First-principles data

Task: estimate the GW (G₀W₀@HSE06) result for GaNbO₄ (space group I4̄, no. 82) (+2% uniaxial strain along [110]).
Answer: computed smallest direct gap 7.547 eV

Q: What does HSE06 hybrid DFT give for HfSeTe (space group F4̄3m, no. 216)?
A: The computed smallest direct gap is 0.282 eV.

Q: What does HSE06 hybrid DFT give for Cs3F2I (space group P-3m1)?
A: The computed smallest direct gap is 4.330 eV.

Q: What does CAM-B3LYP give for AsSeF (space group P2₁/m, no. 11)?
A: The computed smallest direct gap is 4.994 eV.